DFT results

formula	symmetry	case	theory	remark	result
YScGaN3	P3m1	-3.6% biaxial strain in the (0001) plane, other dimensions held	DFT-PBEsol	-	minimum optical phonon frequency ω_min at the Γ point (imaginary modes negative) 117.0 1/cm; ε∞ (isotropic average) 10.09; static refractive index n(0) averaged over directions 3.177
titanium monocarbide	P63mc	-	PBE0	-	theoretical electronic band gap 1.11 eV
In3PAs2	I-4m2	-	PBE+D3(BJ)	-	V/N 27.4 Å^3/atom
TaWS4	P-3m1	-	DFT-PBE	doubtful	density of states N(E) averaged over approximately EF ± 0.4 eV 0.317 states/eV per atom